Calculations on RhV in P4/mmm with hybrid DFT (HSE06) yield a formation energy of -0.47 eV per atom. With DFT (PBEsol), we obtain for S3ScSe3Y5 in Cm a volume of 21.3 Å³ per atom. Calculations on Au6CdPd in I4/mmm with DFT (PBEsol) yield a lowest optical phonon at the zone centre (negative if imaginary) of 56.71 cm⁻¹. With r²SCAN+rVV10, we obtain for CrLu2O6 in I-42m a hole mass (harmonic mean over directions) of 2.180 m_e. Calculations on Br5ClCs2Zr in Cm with DFT (r2SCAN) yield a calculated band gap of 3.20 eV. With DFT (r2SCAN), we obtain for F6GaInMn in P312 a volume of 16.5 Å³ per atom. Calculations on Br5K2Sb in C2 with DFT (r2SCAN) yield a formation energy of -1.43 eV per atom. Calculations on S2SeSr3 in P-3m1 with hybrid DFT (HSE06) yield a volume of 28.6 Å³ per atom. With HLE16, we obtain for GeO3Sn in R3 a mean electronic relative permittivity of 3.754, a long-wavelength refractive index (mean over directions) of 1.938 and a birefringence (extraordinary less ordinary index) of -0.113. Calculations on PdAuO2 in R-3m (on the lattice of PdGaO2) with DFT (PBEsol) yield a resistivity times mean free path, ρλ (in the basal plane) of 11.58 10⁻¹⁶ Ω m² and a resistivity times mean free path, ρλ (along c) of 4.421 10⁻¹⁶ Ω m². Calculations on Al5As3Sb2 in Cm with DFT (PBEsol) yield a volume of 25.2 Å³ per atom. Calculations on NbPtAl2 in P4/mmm (-0.75% uniaxial strain along [001]) with DFT (PBEsol) (remark: without LO-TO splitting) yield a highest zone-center phonon of 342 cm⁻¹.